Compound & System & Method & Remark & Energy of the transition state relative to the gas-phase reactant [eV] \\
\hline
NH$_{3}$* → NH$_{2}$* + H* on Mo(110) precovered with 2.7 CH$_{2}$CHCH$_{2}$/nm² & 1.12 nm² surface supercell & optB88-vdW//rev-vdW-DF2 & the same calculation in rev-vdW-DF2 missed its lab check on clean surfaces' barriers; the barrier may be too high, as the path starts above the reactants' lowest state; any barrier to entering the layer is left out & 0.00 \\
*CH$_{3}$CH(CH$_{3}$)CH(CH$_{3}$)CH$_{3}$ → *CH$_{3}$CH(CH$_{3}$)C(CH$_{3}$)CH$_{3}$ + *H over Ru(10$\bar{1}$5) & - & RPBE//rev-vdW-DF2 & - & 1.13 \\